compound; space group; system; functional; remark; result; lab value
iron; -; thin film exposing the (001) face, about 13 Å thick, with Ta for the outermost Fe; DFT (PBEsol); -; work function 4.94 eV; -
Rb₃KHg₂O₄; #38; -; DFT (PBE); doubtful: it includes the strain energy of another functional's geometry; formation energy per atom -1.02 eV/atom; -
rock salt zinc(II) oxide; -; -; GW (G0W0 from PBE); -; computed VBM–CBM gap 2.40 eV; ZnO (P63mc): band gap 3.2 eV (300 K)
fcc cobalt; -; -; DFT (PBE); -; magnetic moment 1.61 μ_B/atom; saturation moment per atom 1.74 μB (fcc, saturation magnetization)
Nb₂W₂CN₃; #6; titanium dopant on a tungsten site (next to 2 C and 4 N), 1 in 6; DFT (PBEsol); -; electronic density of states near the Fermi level (within about 0.4 eV) 0.113 states/eV per atom; -
HAlO2; Pa-3; -; DFT (PBE); -; "computed largest eigenvalue gap in the neighborhood of the Fermi level 5.600 eV; computed electronic gap between occupied and empty levels 5.600 eV"; -
Na₂MgCl₄ (100) surface; #55; 13.7 Å film; DFT (PBEsol); -; conduction band minimum below the vacuum level 2.76 eV; -
cubic Laves phase YRh₂; -; neutral rhodium-on-yttrium antisite, 24-atom cell, Rh-rich; PET-OMat-S (machine-learned potential); -; defect formation enthalpy ΔHf 0.47 eV; -
CdO; F-43m; -; r2SCAN+D4; doubtful: it includes the strain energy of another functional's geometry; formation energy per atom -1.19 eV/atom; CdO (monteponite, Fm-3m): formation enthalpy -61.7 kcal/mol (298 K)
Hf₂SiGeO₈; #71; -; DFT (PBE); doubtful: it includes the strain energy of another functional's geometry; formation energy per atom -2.71 eV/atom; -
ScFeCl₆; -; isolated sheet; DFT (r2SCAN); -; magnetic moment 0.62 μ_B/atom; -
orthorhombic KCNS (010) surface; -; 13.1 Å film; DFT (r2SCAN); -; conduction band minimum below the vacuum level 1.56 eV; -
Sc₂AgTiN₄; #187; -; WC; -; electronic density of states near the Fermi level (within about 0.4 eV) 0.212 states/eV per atom; -
PdNiGeSi; #31; -; BLYP; doubtful: it includes the strain energy of another functional's geometry; formation energy per atom -0.13 eV/atom; -
PtPd₂NiSi₄; #6; -; LAK; doubtful: it includes the strain energy of another functional's geometry; formation energy per atom -0.36 eV/atom; -
ZnGa₂P₂I₂; -; isolated sheet; PBE+D3(BJ); doubtful; ionization energy 5.51 eV; -